DFT results

compound, system, theory, remark, segregation energy from the film's middle (negative if favorable) [eV per Ta]
freestanding (001)-oriented monoclinic ZrO2 (P21/c) thin film with a thickness of 6 cation layers, "p(2×1), clean surfaces, 1 substitutional Ta at Zr sites with 1 N at O sites per 54 Å² cell, dopants in the surface cation layer", LDA on r²SCAN+rVV10 geometries, the same calculation in r2SCAN+rVV10 missed its lab check, -0.629